DFT results

crystal & space group & method & K$_0$ [GPa] & measured \\
\hline
Sc2MgSi2 & P4/mbm & r2SCAN & 91 & - \\
BiInS$_2$ & R$\bar{3}$m & r2SCAN & 40 & - \\
CeMg$_2$Ni$_9$ & R$\bar{3}$m & r2SCAN & 148 & - \\
K$_2$Na$_2$Gd$_4$Nb$_2$O$_{13}$ & C2/c & r2SCAN & 93 & - \\
orthorhombic SnF$_2$ & - & r2SCAN+rVV10 & 20 & SnF2 (monoclinic, C2/c): bulk modulus 17.19 GPa (single crystal, 293 K, adiabatic, Hill average of single-crystal constants, ultrasonic pulse) \\
La$_2$Cu$_3$ & Cmcm & r2SCAN & 57 & - \\
chalcopyrite-type BeSiP$_2$ & - & r2SCAN+rVV10 & 101 & - \\
CaGaAlSe$_4$ & P4/nbm & r2SCAN & 37 & - \\
Na$_8$TbPaMo$_8$O$_{32}$ & I$\bar{4}$ & r2SCAN & 47 & - \\
W$_2$CuAl$_5$ & P$\bar{4}$m2 & PBEsol & 164 & - \\
YAl$_{31}$C$_{16}$Se$_8$S$_8$ & P1 & r2SCAN & 112 & - \\
LiIn$_3$As$_2$S$_2$ & P$\bar{4}$m2 & r2SCAN & 47 & - \\
Ca$_3$NBr$_3$ & P2$_1$/m & r2SCAN & 31 & - \\
AgZn$_2$GaO$_4$ & I$\bar{4}$2m & r2SCAN & 136 & - \\
Ba$_5$Ga$_4$Se$_{10}$ & Cmme & r2SCAN & 37 & - \\
Mg$_3$InGaO$_6$ & R3m & r2SCAN & 150 & - \\
TiNbN$_2$ & P4/mmm & r2SCAN+rVV10 & 317 & - \\
FeTiTaO$_6$ & P4$_2$nm & r2SCAN+U & 227 & - \\
LiSr$_2$NiN$_2$ & Pmmm & r2SCAN & 76 & - \\
Mg$_3$Al$_2$N$_4$ & C2/c & r2SCAN & 140 & - \\
Ta$_4$BeB$_3$ & Amm2 & r2SCAN & 275 & - \\
PbCuF$_6$ & P$\bar{1}$ & r2SCAN+rVV10 & 37 & - \\
orthorhombic Cu2GeSe3 & Imm2 & r2SCAN & 68 & - \\
Ba$_6$Fe$_8$S$_{15}$ & I4/m & r2SCAN+rVV10 & 50 & - \\